Simulation summary

r2SCAN predicts that CoCrFeSi (space group F-43m, #216) has a L* (CIELAB colour) of 76, a CIELAB a* (+ red, − green) of 3, a CIE b* of -6 and a CIELAB chroma C* of 7.

r2SCAN predicts that IrPt2V3 (space group P4/mmm, #123) has a shear modulus of 135 GPa, an elastic modulus (E) of 340 GPa, a Poisson ratio of 0.26, a density of 14.5 g/cm3, a bulk modulus B of 235 GPa and an AU of 0.75.

r2SCAN predicts that AlCa2O6Rh (space group C2/m, #12) has an avg. Bader charge (Ca) of 1.61 e, an avg. Bader charge (Al) of 2.60 e, an avg. Bader charge (Rh) of 1.82 e and an avg. Bader charge (O) of -1.27 e.

r2SCAN predicts that Cu5NiSc6 (space group Cmmm, #65) has a mean Bader atomic volume of scandium of 11.5 Å³, a mean Bader atomic volume of nickel of 22.4 Å³ and a mean Bader atomic volume of copper of 21.9 Å³.

r2SCAN predicts that AgNiSc2 (space group P4/mmm, #123) has a reflectance at 450 nm of 36 %, a reflectance at 550 nm of 34 %, a reflectance at 633 nm of 41 % and a reflectance at 650 nm of 44 %.

r2SCAN predicts that La2Mg4RhIr (space group Amm2) has a volume-normalized absorption cross section of a small nanosphere in water (400–700 nm) of 17 μm²/μm³ and a volume-normalized absorption cross section of a small nanosphere in water (700–1350 nm) of 6.3 μm²/μm³.

r2SCAN predicts that CuRuO3F (space group P-1) has an E_f of -1.1 eV per atom.

r²SCAN+U predicts that Cl6MgMnNa (space group C2/c, #15) has a Mg quadrupolar coupling magnitude of 4.51 MHz, a highest NQR transition frequency for Mg of 1.33 MHz, a principal EFG component Vzz at the Mn site of -4.43 ×10²¹ V/m², a (Vxx − Vyy)/Vzz at the Mn site of 0.00, a Mn quadrupolar coupling magnitude of 35.3 MHz and a highest NQR transition frequency for Mn of 10.6 MHz.

r2SCAN gives Zr13Fe2 (space group P-1) a logarithmic volume derivative of the magnetic moment of 3.79 and a bulk modulus B of 92.4 GPa.

HSE06 gives O8Tc2V (space group C2/m, #12) a theoretical minimum direct energy gap of 1.01 eV.

r2SCAN predicts that As3Pd4Sr (space group P4/mmm, #123) has an unscreened intraband plasma energy of 4.70 eV, a minimum Drude plasma frequency over polarization directions of 4.36 eV, a lowest bulk plasmon energy of 14.12 eV, a LSPR quality factor −ε′/ε″ (λ = 633 nm) of 0.04, an αs (opaque sample) of 44 % and a luminous transmittance of a 10 nm thick film of 36 %.

r2SCAN gives VCoRuPt (space group Pmmm) a site-resolved magnetic moment (V) of -1.20 μ_B, a site-resolved magnetic moment (Co) of 1.87 μ_B, a site-resolved magnetic moment (Ru) of 0.95 μ_B and a site-resolved magnetic moment (Pt) of 0.11 μ_B.

r²SCAN+rVV10 gives BiCa3N (space group P63/mmc, #194) a convex hull distance ΔE_hull of 58 meV/atom, a cohesion energy of 3.99 eV per atom, a density of 4.65 g/cm3 and a ΔEf with SOC of -1.179 eV per atom.

r2SCAN predicts that Mn2NbV (space group P4/mmm, #123) has a plasma frequency of 5.45 eV, an rms band velocity at the Fermi level of 4.69 ×10⁵ m/s, an interconnect figure of merit ρλ of 8.41 ×10⁻¹⁶ Ω m², a minimum plasma frequency of 5.26 eV, an ωp,max of 5.53 eV and a best-axis ρλ of 8.05 ×10⁻¹⁶ Ω m².

r2SCAN gives B2Co5Sc2Zn (space group P4/mbm, #127) a Zn quadrupolar coupling magnitude of 4.78 MHz, a highest NQR transition frequency for Zn of 1.43 MHz, a principal EFG component Vzz at the B site of 0.19 ×10²¹ V/m², a (Vxx − Vyy)/Vzz at the B site of 0.28, a B quadrupolar coupling magnitude of 0.190 MHz and a highest NQR transition frequency for B of 0.096 MHz.

HSE06 gives C7H6Cl2OS (space group P212121, #19) a theoretical minimum direct energy gap of 4.48 eV and a theoretical energy gap including spin-orbit interaction of 4.45 eV.

r2SCAN predicts that BiGa2MgO6 (space group C2/c, #15) has an elastic modulus c11 of 163 GPa, an elastic modulus c12 of 78.5 GPa, an elastic modulus c13 of 91.7 GPa, an elastic modulus c22 of 176 GPa, an elastic modulus c23 of 101 GPa and an elastic modulus c33 of 241 GPa.

r2SCAN predicts that InLaMg2Pt (space group I4mm, #107) has an avg. Bader charge (La) of 1.53 e, an avg. Bader charge (Mg) of 1.42 e, an avg. Bader charge (Pt) of -2.75 e and an avg. Bader charge (In) of -1.62 e.

r2SCAN gives Cu2NiZn (space group I-4m2, #119) a ρλ along the worst axis of 10.7 ×10⁻¹⁶ Ω m².

r2SCAN predicts that Ag2Mg2Zn3 (space group C2/m, #12) has an elastic modulus c11 of 76.3 GPa, an elastic modulus c12 of 43.3 GPa, an elastic modulus c13 of 62.3 GPa, an elastic modulus c22 of 127 GPa, an elastic modulus c23 of 63.3 GPa and an elastic modulus c33 of 124 GPa.

r2SCAN predicts that ScZr5In3 (space group P63/mcm) has a mean Bader atomic volume of scandium of 14.2 Å³, a mean Bader atomic volume of zirconium of 19.7 Å³ and a mean Bader atomic volume of indium of 29.9 Å³.

r²SCAN+rVV10 gives Br7Rb3Sn (space group Cm, #8) a theoretical band-gap energy of 2.0 eV.

r2SCAN gives BaPtSn (space group C2/m, #12) a mean Bader atomic volume of barium of 28.3 Å³, a mean Bader atomic volume of platinum of 28.2 Å³ and a mean Bader atomic volume of tin of 31.5 Å³.

r2SCAN predicts that As2Pd13 (space group P-1, #2) has a density of electronic states at εF of 0.59 per eV per atom.